| Crystal | Space group | Case | Functional | Remark | Isotropic ¹¹⁵In hyperfine coupling a [MHz] | Axial ¹¹⁵In hyperfine coupling b (A∥ = a + 2b) [MHz] |
|---|---|---|---|---|---|---|
| InGaZnO4 | P2/m | Re on Ga's site, Ga and Zn ordered in rows, charge +3, spin 1/2, about Cs symmetry, nucleus: In with 6 O at 2.14 to 2.38 Å, 3.74 Å from the atom with the most spin | hybrid DFT (HSE06) | the isotropic part lacks core polarization | 19.9 | 4.00 |
| bixbyite In2O3 | Ia-3 | Cu on In's site, charge -1, spin 1/2, on the In site with 6 O at a mean 2.19 Å, about C2 symmetry, nucleus: In with 6 O at 2.15 to 2.23 Å, 3.29 Å from the atom with the most spin, mean of 2 alike | PBEsol on HSE06 geometries | the isotropic part lacks core polarization | -58.1 | 0.97 |